{"formula": "C_i near the interface of nitrided SiO2 with polar-face 4H-SiC", "case": "5.6 Å into the amorphous SiO2 from interface 2, the C face, (000-1), of 4H-SiC against nitrided SiO2, bonded to 2 O + 1 Si at charge +2, bonded to 1 O + 2 Si at charge -2", "xc": "HSE06", "remark": "one site in one model; shallow levels aren't counted; includes a wider rearrangement of the stack; its rebonding leaves an atom further out short of a bond; involves a charge that breaks a bond of the interface's own; the defect moves or rebonds away from this site", "stable charge with the Fermi level at the VBM of 4H-SiC [e]": 2, "stable charge with the Fermi level at the CBM of 4H-SiC [e]": -2}